{"formula": "α-cristobalite SiO2(101) with 4.9 single silanols per nm²", "case": "band of the twist of CH2 bonded to C and O (mixed with the rock of CH3 bonded to C; one mode per cell) at the reacting site after the step O-H* + SiMe3(OEt) → O-SiMe2(OEt)* + CH4, 1.6 nm² cell", "xc": "PBEsol", "remark": "such values missed their lab check in r2SCAN+rVV10; the product may have lower forms", "harmonic wavenumber [cm-1]": 1257}